First-principles data

DFT-r2SCAN gives PaRuSb in Pnma a ρ of 10.65 g/cm3 and an E_coh of 5.81 eV/atom.
DFT-PBE predicts that LiTmIr2 in Fm-3m has a ρ of 14.31 g/cm3, an energy relative to the most stable decomposition products of 261 meV per atom and a D(EF) of 0.40 per eV per atom.
r2SCAN+rVV10 gives Hg4AsSeBr in R3m a ρ of 8.03 g/cm3, an energy relative to the most stable decomposition products of 62 meV per atom and an E_coh of 1.63 eV/atom.
DFT-r2SCAN gives CaAg2Ge2 in I4/mmm a ρ of 6.54 g/cm3, an energy relative to the most stable decomposition products of 15 meV per atom, an E_coh of 3.44 eV/atom and a D(EF) of 0.27 per eV per atom.